Calculated properties

AlP (F4̄3m), zinc interstitial at the Al-core 30-degree Shockley partial, Burgers vector 1/6⟨112⟩, line along ⟨110⟩, glide plane (111), core structure: glide set, with its core atoms paired along the line, one defect per 15.5 Å of line; dielectric-dependent r2SCAN hybrid on r2SCAN geometries (remark: the same calculation in r2SCAN missed its lab check in Si; includes the potential of a charged line, which depends on the cell); binding energy to the dislocation (positive if they attract, charge +2): 1.15 eV
gaseous Al(GeH2Cl)(CH3)2; ωB97X-D3(BJ); dipole moment: 1.41 D